{"compound": "amorphous Si₄₀O₇₀ (SiOₓ, x = 1.75)", "system": "one triplet O2 molecule, at one cell's bottleneck, in a ring of 7 Si and 6 O atoms, centred 2.16 Å from the nearest atom of the undisturbed glass, closest contact O to O 2.48 Å", "method": "transition-state theory on r2SCAN+rVV10", "remark": "not checked against measurements; the glass is a bond-switching model; the search can miss sites where the gas takes an electron or reacts; may hold only below about 10^5 Pa; uncertain by an order of magnitude or more; a real film may be far more permeable", "log10 of the permeability in mol/(m s Pa) (that cell's, dilute gas, 25 °C)": -29.7}
{"compound": "ferroelectric orthorhombic hafnium oxide", "system": "(Si_Hf + Zr_Hf) complex, charge -1, spin 1/2, about C1 symmetry, nucleus: O with 1 Si at 1.69 Å, 1 Hf at 2.08 Å and 1 Zr at 2.26 Å, 1.69 Å from the atom with the most spin", "method": "HSE", "remark": "the electron may be partly the host's own", "net p spin on the atom (in its PAW sphere) [electrons]": 0.026}
{"compound": "O vacancy–H complex in the interface region of Al₂O₃ on the Ga-terminated (001) surface of GaAs", "system": "0.1 Å into the amorphous Al2O3 from interface 1, the upper cation-terminated (001) face of GaAs against Al2O3", "method": "HSE", "remark": "one site in one model; includes a wider rearrangement of the stack; a lower structure may be missing; its depth differs with its charge; not checked against measurements", "binding energy (positive if bound) relative to interstitial H 5.5 Å into the amorphous Al2O3 (Fermi level at the VBM of GaAs) [eV]": 0.20, "binding energy (positive if bound) relative to interstitial H 5.5 Å into the amorphous Al2O3 (Fermi level at mid-gap of GaAs) [eV]": 0.20}
{"compound": "grain-boundary diffusion of Zn in the fcc Cu Σ5 (001) twist boundary", "method": "RPBE", "remark": "the same calculation in r2SCAN missed its lab check", "segregation energy from its most stable site in bulk Cu (negative if bound) [eV]": -0.11}
{"compound": "aluminum arsenide (AlAs)", "space_group": "No. 216", "system": "sheared along [11-2] on (111) with all other stress components relaxed to a constant 2 GPa hydrostatic tension, stress and strain in excess of their hydrostatic values", "method": "r²SCAN", "strain enthalpy (at 21% shear strain) [meV/atom]": 94.6, "strain enthalpy (at 24.5% shear strain) [meV/atom]": 123.9, "strain enthalpy (at 28% shear strain) [meV/atom]": 155.8, "strain enthalpy (at 31.5% shear strain) [meV/atom]": 189.8, "strain enthalpy (at 35% shear strain) [meV/atom]": 225.8, "strain enthalpy (at 38.5% shear strain) [meV/atom]": 263.1}
{"compound": "reconstructed β-Si₃N₄(0001) surface, free of adsorbates", "system": "one impact of a neutral 25 eV C atom, incidence: normal, impact parameters: 1.78 Å (N, 0.8 Å deep) and 0.46 Å (Si, 1.9 Å deep), slab temperature: 0 K, depth origin: topmost host atom, positive downward", "method": "r2SCAN molecular dynamics", "remark": "one trajectory, not a mean", "distance from the projectile to its nearest atom (at 20.5 fs) [Å]": 1.78, "distance from the projectile to its nearest atom (at 26.3 fs) [Å]": 1.89, "distance from the projectile to its nearest atom (at 74.5 fs) [Å]": 1.19, "distance from the projectile to its nearest atom (at 171.4 fs) [Å]": 1.29, "distance from the projectile to its nearest atom (at 292.5 fs) [Å]": 1.11, "distance from the projectile to its nearest atom (at 450.8 fs) [Å]": 1.24}
{"compound": "sliding parallel MoSi₂N₄ bilayer, from AbBcBbA BcCaCcB to AbBcBbA CaAbAaC stacking", "system": "layers pressed together at 4 GPa, registry given from bottom to top, anions as capital letters", "method": "optB86b-vdW", "remark": "not checked against measurements", "energy of a shear domain wall (Frenkel-Kontorova model) [eV/nm]": 2.240, "energy of a tensile domain wall (Frenkel-Kontorova model) [eV/nm]": 3.756, "width of a tensile domain wall (Frenkel-Kontorova model) [nm]": 8.25}
{"compound": "amorphous indium zinc oxide with an atomic In:Zn ratio of 2:1", "system": "O atom (of a hydroxyl; neighbours In at 2.25 Å (which has 5 O), In at 2.29 Å (6 O), In at 2.32 Å (6 O); H at 0.971 Å; 0.97 Å from the defect) at interstitial H (charge +1; as a hydroxyl; nearest metals Zn at 2.4 Å, In at 2.6 Å, Zn at 2.8 Å, In at 2.9 Å and In at 2.9 Å)", "method": "LAK ΔSCF on r2SCAN geometries", "remark": "a learned potential made the glass; without the cell's charged background, about 0.2 eV higher per unit of positive charge", "core-level O 1s binding-energy shift (relative to its element's mean in the defect-free film) [eV]": 1.69}
{"compound": "fluorinated anatase TiO2(101), with 5.2 terminal F and 5.2 bridging F per nm², after adsorbing 5.2 HF per nm²", "system": "1.16 nm² cell", "method": "r2SCAN+rVV10", "remark": "a rebuilt layer, which a real surface needn't reach", "number of broken back bonds in the cell": 30}
{"compound": "germanium (Ge)", "system": "(As_Ge + C_Ge) complex, total spin moment of 0 μB in the +1 charge state and 1 μB in the 0 charge state", "method": "HSE", "remark": "the pair isn't bound at some charges", "transition level above valence band (+1/0) [eV]": 0.41, "transition level below conduction band (+1/0) [eV]": 0.38}
{"compound": "an O vacancy near the interface of SiO2 on relaxed Si0.25Ge0.75(001)", "system": "0.3 Å into the amorphous SiO2 from interface 1, at a site bonded to 2 Si, Fermi level at the VBM of Si0.25Ge0.75, against O2 molecules", "method": "r²SCAN", "remark": "one site in one model; not checked against measurements", "formation energy (charge 0) [eV]": 4.73}
{"compound": "Ga vacancy with added 2 H near the interface of SiO2 on the polar faces of GaN", "system": "d = 3.3 Å into GaN, interface 1: Ga-polar GaN(0001)/SiO₂", "method": "HSE", "remark": "one site in one model; a broken-symmetry spin state; not checked against measurements", "binding energy (positive if bound) relative to 2 free H atoms (charge +1 before and after) [eV]": 9.42}
{"compound": "a-In–Ga–Zn–O with cation ratio In:Ga:Zn = 1:2:1", "system": "In atom (bonded to 5 O; to 6 O without the defect; 2.50 Å from the defect) at an O vacancy with two H 2.2 and 4.7 Å away (charge +2; as one H on metal and a hydroxyl; the missing O was bonded to 2 In, 1 Ga and 1 Zn; the metals nearest to the vacant site are Zn at 2.0 Å, Ga at 2.1 Å, In at 2.5 Å, In at 2.9 Å and Ga at 3.2 Å)", "method": "r²SCAN", "remark": "not checked against measurements; a learned potential made the glass; without the cell's charged background, about 0.2 eV higher per unit of positive charge; with the core hole its sign may differ", "initial-state In 1s binding-energy shift (relative to its element's mean in the defect-free film) [eV]": 0.53, "initial-state In 1s binding-energy shift (relative to the same atom without the defect) [eV]": 0.47}
{"compound": "cadmium telluride (CdTe)", "system": "Pb_Cd, total spin moment of 0 μB in the +2 charge state and 1 μB in the +1 charge state", "method": "r²SCAN", "remark": "one charge would lose its carrier to a band; such energies were too low in their lab check", "vertical emission energy if radiative (electron capture at charge +2) [eV]": 1.13}
{"compound": "wurtzite GaN with Ca on 12.5% of the cation sites and Ge on 12.5% of the cation sites", "system": "stress-free, one quasi-random Ga36Ca6Ge6N48 cell", "method": "HSE", "remark": "not checked against measurements", "static permittivity perpendicular to c (at fixed strain)": 10.06, "static permittivity along c (at fixed strain)": 10.84}
{"compound": "protolysis AlH(CH₃)₂ + (CH₃)₃CNH₂ → AlH((CH₃)₃CNH)(CH₃) + CH₄ (gas phase)", "method": "transition-state theory with Eckart tunneling on r2SCAN-D4//ωB97X-D3(BJ)", "remark": "the same calculation in ωB97M-V missed its lab check on rates", "log10 of the rate constant in cm³ molecule⁻¹ s⁻¹ (100 °C, high-pressure limit)": -14.9, "log10 of the rate constant in cm³ molecule⁻¹ s⁻¹ (200 °C, high-pressure limit)": -15.0, "log10 of the rate constant in cm³ molecule⁻¹ s⁻¹ (300 °C, high-pressure limit)": -15.0, "log10 of the rate constant in cm³ molecule⁻¹ s⁻¹ (400 °C, high-pressure limit)": -15.0}
{"compound": "aluminum nitride (AlN)", "space_group": "No. 186", "system": "brittle cleavage on a (10-10) plane containing an interstitial iron layer, WZ phase, Fe coverage of the plane 1.62 nm⁻² = 1 per 4 primitive surface cells, cell charge q = 0, interlayer distance at the cut 1.79 Å, both surfaces Al–N terminated", "method": "PBEsol on rescaled r2SCAN geometries", "remark": "not checked against measurements; may depend on the slab's thickness", "change in the relaxed work of separation per Fe atom (its segregation energy from the crystal to the new surface, negative if it embrittles) [eV]": -3.56, "relative change in the relaxed work of separation (from the pure crystal's) [%]": -19.6, "relaxed work of separation (both faces together) [J/m²]": 3.77}
{"compound": "Q³ α-cristobalite SiO₂(101) surface (4.9 SiOH nm⁻²)", "system": "band of the symmetric N-C stretch of CH3 bonded to N (one mode per cell) at the reacting site before the step O-Hf(C5H5)(NMe2)(OH)* + H2O → O-Hf(C5H5)(OH)2* + HNMe2 (earlier: HfCp(NMe2)3 binds at O-H and loses NMe2 as HNMe2, then H2O replaces the grafted group's NMe2 with OH, releasing HNMe2), 1.6 nm² supercell", "method": "GGA-PBEsol", "mean length of the stretching bonds [Å]": 1.455}
{"compound": "bare CoSi2(111), ending in a Si-Co-Si trilayer", "system": "ordered monolayer of the thiol C4H10S (R-SH → RS* + ½ H2, R = butyl), molecular coverage 5.47 nm⁻², 2 per periodic cell", "method": "r2SCAN+rVV10 on rev-vdW-DF2 geometries", "remark": "this kind of calculation missed its lab check; such changes were mostly too negative", "change in work function on coating [eV]": -2.48}
{"compound": "amorphous indium gallium oxide with an atomic In:Ga ratio of 1:2", "system": "Ga atom (neighbours O at 1.81, 1.85, 1.98 and 1.98 Å; nearest metal In at 2.90 Å; 4.48 Å from the defect) at an O vacancy holding one H (charge 0; as H on metal; the missing O was bonded to 1 In and 2 Ga; nearest metals Ga at 1.7 Å, Ga at 1.9 Å, Ga at 3.0 Å, Ga at 3.2 Å and In at 3.3 Å)", "method": "LAK on r2SCAN geometries", "remark": "not checked against measurements; a learned potential made the glass; it may ionize in a larger cell; the isotropic part lacks core polarization; this form is never the stable one in HSE06", "isotropic ⁶⁹Ga hyperfine coupling [MHz]": 1107, "principal ⁶⁹Ga hyperfine value (smallest in size) [MHz]": 1058, "principal ⁶⁹Ga hyperfine value (middle in size) [MHz]": 1060, "principal ⁶⁹Ga hyperfine value (largest in size) [MHz]": 1204}
{"compound": "Cd", "space_group": "P63/mmc", "system": "cleavage on the (10-10) plane, cut between atomic planes 1.71 Å apart", "method": "r²SCAN", "remark": "not checked against measurements", "rigid work of separation (both faces together, unrelaxed) [J/m²]": 1.374, "peak traction (in rigid separation) [GPa]": 9.52, "opening at the peak traction [Å]": 0.51, "rigid work of separation per broken bond [eV]": 0.25}
{"compound": "clean iridium (111) surface", "system": "ordered monolayer of the amine C8H19N (R-NH2 → RNH2*, R = octyl), molecular coverage 4.49 nm⁻², 2 per periodic cell", "method": "rev-vdW-DF2", "number of gauche bonds in the tails [per cell]": 0, "mean number of bonds to the surface [per molecule]": 1, "mean bond length from the molecule's N to the surface's Ir [Å]": 2.20}
{"compound": "rhombohedral lanthanum aluminate", "system": "Ni_Al, global-minimum configuration found for each charge state", "method": "DD-r2SCAN", "remark": "rough, as the host's stress is far from linear; not checked against measurements", "pressure coefficient of the transition level's height above the valence band (+1/0) [meV/GPa]": 20, "pressure coefficient of the transition level's depth below the conduction band (+1/0) [meV/GPa]": -28}
{"compound": "cleavage of the Si-O bond in Si(CF₃)(OH)₂-OSiH₃ by aqueous HF₂⁻, a cluster model for low-k dielectrics and silane monolayers", "system": "3 additional explicit water molecules, 1 M etchant, associative mechanism", "method": "PBE0-D3(BJ)/SMD//B3LYP-D4", "remark": "this method missed its lab check", "Gibbs energy barrier at 25 °C (largest rise from the reactants or any minimum reached first) [kJ/mol]": 31.6, "log10 of the Eyring rate per bond in s⁻¹ (25 °C, 1 mol/L of etchant)": 7.3}
{"compound": "ditantalum nitride (Ta₂N)", "space_group": "No. 162", "system": "Arᵢ migration, slowest direction, parallel to [001]", "method": "PBEsol + harmonic transition-state theory on rescaled r2SCAN geometries and vibrations", "remark": "not checked against measurements; the lowest interstitial has a host atom off its site, which may take a high barrier to reach; in the undisturbed crystal it would dissolve less, bind to vacancies more strongly and perhaps move faster; the small cell strains the saddle, raising its energy; most of the impurity would be trapped at vacancies, so a measured diffusivity would be lower", "log10 of the diffusivity in m²/s (100 °C)": -25.4, "log10 of the diffusivity in m²/s (400 °C)": -17.2, "log10 of the diffusivity in m²/s (800 °C)": -13.4, "activation energy of diffusion (Arrhenius slope at 400 °C) [eV]": 1.36, "log10 of the diffusion prefactor D0 in m²/s (400 °C)": -7.0}
{"compound": "tetragonal zirconia", "system": "Al_Zr", "method": "HSE", "remark": "the host's gap may be too narrow; not checked against measurements", "transition level above valence band (+3/+1) [eV]": 1.53, "transition level below conduction band (+3/+1) [eV]": 4.18, "transition level above valence band (+1/-1) [eV]": 1.56, "transition level below conduction band (+1/-1) [eV]": 4.14}
{"compound": "an O vacancy holding two H in amorphous In-Ga oxide (In:Ga = 1:5)", "system": "mean over sites", "method": "HSE", "remark": "a learned potential made the glass; not checked against measurements; the RPA puts such levels lower in energy", "transition level below conduction band (+2/0) [eV]": -0.07, "transition level below conduction band (+2/0, after any downhill hop at each charge) [eV]": -0.05}
{"compound": "N occupying a lattice site of Si with additional H near the interface between a film of Si₄O₅N₂ and its Si(001) substrate", "system": "3.9 Å on the silicon side of interface no. 1", "method": "HISS", "remark": "one site in one model; not checked against measurements", "passivation reaction energy (negative if exothermic) exchanging atoms with H2 molecules (Fermi level at mid-gap of Si) [eV]": -1.01}
{"compound": "GaSb (F-43m) with Al replacing 3.12% of the Ga atoms (5.5×10²⁰ cm⁻³)", "system": "neutral dopants in a periodic supercell, lattice constants fixed at the undoped r2SCAN+rVV10 values, without SOC", "method": "TASK on r2SCAN geometries", "remark": "not checked against measurements", "energy of the conduction valley at L relative to the band edge (undoped host) [eV]": 0.225, "change on doping in the energy of the conduction valley at L relative to the band edge [eV]": -0.029, "energy of the conduction valley at 0.81 of the way from Γ to X relative to the band edge (undoped host) [eV]": 0.684, "change on doping in the energy of the conduction valley at 0.81 of the way from Γ to X relative to the band edge [eV]": -0.051}
{"compound": "Ti–O scission reaction between H₃PO₄ and a water-solvated titanium silicate cluster (Ti(OH)₃-OSi(OH)₃)", "system": "microsolvated by 3 extra waters, 1 mol/L etchant, metal binds the entering ligand first", "method": "r2SCAN-D4/SMD//B3LYP-D4", "remark": "this method missed its lab check; the metal has fewer neighbors than in many solids, so may react far more easily than its film; the metal may hold too few waters; ωB97M-V's barriers on metals are below measured ones; forms with a further bridge, which can be much lower, were left out", "Gibbs energy barrier at 25 °C (largest rise from the reactants or any minimum reached first) [kJ/mol]": 44.2, "log10 of the Eyring rate per bond in s⁻¹ (25 °C, 1 mol/L of etchant)": 5.1}
{"compound": "amorphous gallium zinc oxide with an atomic Ga:Zn ratio of 1:2", "system": "O atom (bonded to 1 Ga and 2 Zn; 2.64 Å from the defect) at an O vacancy (charge 0; the missing O was bonded to 1 Ga and 3 Zn; nearest metals Ga at 1.4 Å, Zn at 1.6 Å, Zn at 2.2 Å, Zn at 2.3 Å and Zn at 3.2 Å)", "method": "HSE06 on r2SCAN geometries", "remark": "such values missed their lab check; a learned potential made the glass", "quadrupole coupling C_Q of ¹⁷O [MHz]": 5.05}
{"compound": "a-In–Ga–Zn–O with cation ratio In:Ga:Zn = 2:1:3", "system": "O atom (neighbours Zn at 1.93 Å (which has 4 O), Zn at 2.01 Å (3 O), Zn at 2.07 Å (4 O), In at 2.21 Å (6 O); 3.2 Å from the defect) at interstitial H (charge -1; as H on metal; nearest metals Zn at 1.7 Å, Zn at 1.9 Å, Zn at 2.5 Å, Zn at 2.8 Å and Zn at 3.1 Å)", "method": "LAK ΔSCF on r2SCAN geometries", "remark": "not checked against measurements; a learned potential made the glass; usually not the lowest form at this charge; includes a lasting rearrangement of the glass; without the cell's charged background, about 0.2 eV higher per unit of positive charge", "core-level O 1s binding-energy shift (relative to its element's mean in the defect-free film) [eV]": -0.11}